Computed values

We ran PBEsol on a neutral Ni interstitial in NiSiZr (Pnma) (24-atom cell, μi = μi(pure element)) and found that its formation energy is 2.30 eV.
When a neutral S interstitial in Pb3SSe3Sn (Pmm2) (32-atom cell, μi = μi(pure element)) is calculated with HSE06, the formation energy is 1.11 eV.
When a neutral F vacancy in cubic perovskite potassium copper trifluoride (40-atom cell, μi = μi(pure element)) is calculated with r2SCAN, the formation energy is 3.21 eV.
We ran r²SCAN+rVV10 on a neutral C interstitial in C7Hf6Nb (R-3m) (42-atom cell, μi = μi(pure element)) and found that its formation energy is 4.10 eV.
When a neutral Hf-on-Ru antisite in HfRuPtSi2 (I-4m2) (45-atom cell, from the pure elements) is calculated with PBEsol, the formation energy is 1.61 eV.
When a neutral O vacancy in Cd2GaNaO4 (I-42m) (40-atom cell, μi = μi(pure element)) is calculated with r²SCAN+D3(BJ), the formation energy is 3.56 eV.
We ran HSE06 on a neutral Nb interstitial in C2NbTaTi2 (P3m1) (48-atom cell, μi = μi(pure element)) (remark: doubtful: it includes the strain energy of another functional's geometry) and found that its formation energy is 3.50 eV.
We ran r2SCAN on a neutral vanadium interstitial in Te3V2 (R-3c) (Te-rich environment, 30 atoms per supercell) and found that its formation energy is 0.14 eV.
When a neutral Se vacancy in Pb4SeTe3 (C2/m) (48-atom cell, μi = μi(pure element)) is calculated with r2SCAN, the formation energy is 2.60 eV.
We ran r2SCAN on a neutral O interstitial in La6O12Zr (R-3) (38-atom cell, μi = μi(pure element)) and found that its formation energy is 0.17 eV.
We ran r2SCAN on a neutral Pd vacancy (site 1 of 3) in AuFe2Pd5 (Pbam) (32-atom cell, μi = μi(pure element)) and found that its formation energy is 1.49 eV.
We ran r2SCAN on a neutral P interstitial in BaPt2P2 (I4/mmm) (25-atom cell, from the pure elements) and found that its formation energy is 1.66 eV.
When a neutral S vacancy (site 2 of 5) in S5Se3TaW3 (Pm) (24-atom cell, μi = μi(pure element)) is calculated with r²SCAN+D3(BJ)-ATM (remark: doubtful: it includes the strain energy of another functional's geometry), the formation energy is 3.81 eV.
When a neutral Hf vacancy (site 1 of 2) in BaHf4S8 (R-3m) (26-atom cell, μi = μi(pure element)) is calculated with PBEsol, the formation energy is 5.22 eV.
When a neutral Mo vacancy (next to 6 Mo and 2 W) in Mo8W (I4/mmm) (W-rich environment, 27 atoms per supercell) is calculated with PET-MAD-S 1.6 (machine-learned potential), the formation energy is 2.81 eV.
When neutral Sr on the Pt site in CoNPtSr2 (P4/mmm) (30-atom cell, μi = μi(pure element)) is calculated with r2SCAN, the formation energy is 2.19 eV.